| crystal | symmetry | functional | average volume per atom [Å³ per atom] |
|---|---|---|---|
| SnGeSeTe3 | Cmc21 | rev-vdW-DF2 | 29.6 |
| CaCu2O2 | I41/amd | LDA | 12.3 |